Crystal & Symmetry & Theory & Remark & Result \\
\hline
C6H5N5 & Cc & r2SCAN+rVV10 shifted to the HSE06 gap & - & threshold energy for direct absorption of 1 per micrometer 4.21 eV; theoretical blueshift of the absorption onset from the bandgap 0.09 eV; threshold energy for direct absorption of 10 per micrometer 4.21 eV; α$_{direct}$ at λ = 589 nm 0.00 per μm; ideal PCE at 0.5 μm absorber thickness (direct transitions only) 0.0 % \\
Ca$_4$PdPt$_3$ & No. 123 & r²SCAN & - & bandgap calculated with spin–orbit coupling (SOC) 0.00 eV \\
La12Ir6In & Im-3 & r²SCAN & - & mean atoms-in-molecules (AIM) charge on La 1.08 e; mean atoms-in-molecules (AIM) charge on Ir -1.75 e; mean atoms-in-molecules (AIM) charge on In -1.82 e \\
Pd5Ge & C2/m & r²SCAN & metallic, and in good metals electrons carry most of the heat & K/G 4.33; longitudinal elastic wave velocity (v$_l$) 4.46 km s⁻¹; transverse sound velocity 1.88 km s⁻¹; v$_m$ 2.12 km s⁻¹; Debye temperature T$_D$ 257 K; minimum lattice contribution to the thermal conductivity 0.75 W/(m·K) \\
CaAgZn$_4$ & No. 216 & r²SCAN & - & mean Bader atomic volume of calcium 13.0 Å^3; mean Bader atomic volume of silver 21.9 Å^3; mean Bader atomic volume of zinc 16.8 Å^3 \\
Y$_2$ZnPdO$_6$ & No. 14 & r²SCAN & - & mean Bader atomic volume of yttrium 12.1 Å^3; mean Bader atomic volume of zinc 8.2 Å^3; mean Bader atomic volume of palladium 10.7 Å^3; mean Bader atomic volume of oxygen 11.9 Å^3 \\
Co3GaGe2 & P6/mmm & r²SCAN & - & ε$_2$ at 3 eV excluding the intraband (Drude) term 10; ε$_2$ at 5 eV excluding the intraband (Drude) term 14 \\
YSc$_3$ & No. 25 & r²SCAN & - & E$_f$ 0.04 eV/atom \\